Simulation summary

Calculations on H at a subsurface interstitial site of Al-terminated Al3Ta(110) (H: 1.4 at./nm², strongest-binding site 2.15–4.3 Å deep) with r2SCAN+rVV10 on rescaled rev-vdW-DF2 geometries (remark: the same calculation in rev-vdW-DF2 missed its lab check on pure metals) yield an incorporation energy of H with μ_H = ½ E(H2) (gas-phase molecule, negative if exothermic) of 0.48 eV and an energy referenced to hydrogen adsorbed on the surface of 0.47 eV.
Calculations on a SrTiO3/SrZrO3 superlattice (perovskite structure, (111) orientation) (alternating layers 1 and 3 cation planes thick, mechanically free) with HSE06 on r2SCAN+rVV10 geometries (remark: not checked against measurements) yield an E_form from 0.25 perovskite-type SrTiO3 and 0.75 perovskite-type SrZrO3 of 59.2 meV per formula unit.
Calculations on the intermediate in the aqueous cleavage of the Si-Br bond of Si(SiH3)3-Br (a cluster model of silicon after a halogen's etch) by water (helped by F⁻) (3 further explicit waters, etchant at 1 mol/L, associative path; at this point: adduct) with ωB97M-V/SMD//B3LYP-D4 yield a Wiberg bond index (WBI) for the Si-Br bond to the departing group of 0.23, a q_IAO(central Si) of 0.36 e, a net atomic charge of the leaving Br from IAO population analysis of -0.70 e and a Si–O Wiberg index for the newly created bond of 0.51.
Calculations on the reaction Si-O + H2 → Si-H + H-O of one molecule with one Si-O bond in amorphous SiO2 with one OH group to six Si (modelled as Si36O75H6) (at one 1.64 Å bond picked for a low transition state, with the attacked Si bonded to 4 O, and the leaving O to 2 Si at an angle of 120° to the bond) with r2SCAN on r2SCAN+rVV10 geometries (remark: the same calculation in r2SCAN+rVV10 missed its lab check on reaction energies; the glass is a bond-switching model) yield a product-state energy with the free molecule plus empty glass as the zero of energy (negative = more stable) of 0.85 eV.
With r2SCAN+rVV10, we obtain for single magnesium adatom on suspended monolayer SnS2 (1T polytype) without defects (at the site where it adsorbs) a Bader effective charge of Mg, positive for electron loss of 1.67 e, a Hirshfeld atomic spin moment, Mg of 0.00 Bohr magnetons, a total spin magnetic moment of 0 Bohr magnetons and a shortest magnesium–sulfur distance of 2.41 Å.
Calculations on the gas-phase reaction Y(SiMe3)3 → Y(SiMe3)2 + SiMe3 with a collision-limit estimate on r2SCAN-D4//PBE0-D3(BJ) (remark: not checked against measurements) yield a log10 of the upper limit to the high-pressure-limit rate constant (s⁻¹) at 200 °C of -2.5, a log10 of the upper limit to the high-pressure-limit rate constant (s⁻¹) at 300 °C of 1.4 and a log10 of the upper limit to the high-pressure-limit rate constant (s⁻¹) at 400 °C of 4.1.
With RPBE//rev-vdW-DF2, we obtain for the reaction CH3CH(CH3)O* + NH3* → CH3CH(CH3)OH* + NH2* on N/Ti-terminated TiN(100) (remark: the saddle has no imaginary mode on a rigid slab; the top lies below the separated reactants or products) a ΔE‡ from the separately adsorbed reactants of 0.81 eV.
With ωB97M-V//PBE0-D3(BJ), we obtain for the gas-phase reaction GaH2(OH) → GaH2 + OH (remark: not checked against measurements) an enthalpy of bond dissociation at 298 K of 447.7 kJ mol⁻¹, a ΔG_rxn at 298 K and 1 bar of 404 kJ mol⁻¹, a ΔG_rxn at 500 K and 1 bar of 375 kJ mol⁻¹ and a ΔG_rxn at 700 K and 1 bar of 345 kJ mol⁻¹.
Calculations on oxygen vacancy with 2 incorporated hydrogen atoms near the interface of amorphous HfO2 on amorphous InGa3Zn2O8 (0.2 Å deep in a-HfO2, measured from interface 1) with HISS (remark: one site in one model; includes a wider rearrangement of the stack; a lower structure may be missing; the passivant doesn't stay bonded at the defect; not checked against measurements) yield an energy of reaction for passivation, atoms referenced to H2 molecules, Fermi energy at midgap of a-InGa3Zn2O8 (negative = exothermic) of -3.83 eV.
Calculations on the (210) facet of MgO (space group Fm-3m, No. 225) (15.9 Å slab model cleaved across an interlayer gap of 0.94 Å, relaxed with (1×1) periodicity, each face ending in Mg and O, Mg atom 0.09 Å deeper than the atom nearest the vacuum) with r2SCAN yield an out-of-plane displacement Δz from the bulk site (positive outward) of -0.07 Å, an in-plane displacement from the bulk position of 0.20 Å, a q_Bader of 1.67 e and a closest Mg-O contact of 1.935 Å.
Calculations on the TS for the homogeneous vapor-phase exchange of ligands that converts CuCl and SiH2Cl2 into CuH and SiHCl3 (on the singlet surface) with ωB97X-D3(BJ) yield a magnitude of the imaginary vibrational frequency of 155 cm-1, a length of the additional Cu-Si bond between the two reactants of 2.27 Å, a bond order (Mayer) of the additional Cu···Si bonding interaction between the reactants of 0.62 and a Hirshfeld charge of the first reactant fragment of 0.13 e.
Calculations on an O atom (bonded to 2 In and 1 Zn; 3.01 Å from the defect) at an O vacancy (charge +2; the missing O was bonded to 1 In, 1 Ga and 1 Zn; nearest metals In at 1.8 Å, Zn at 2.1 Å, Ga at 2.5 Å, Zn at 2.8 Å and Zn at 3.1 Å) in low-density amorphous InGaZnO4 (5.24 g/cm³) with r2SCAN (remark: such values missed their lab check; a learned potential made the glass; includes a lasting rearrangement of the glass) yield a ¹⁷O quadrupolar coupling constant C_Q of 6.09 MHz and an EFG asymmetry parameter η of 0.63.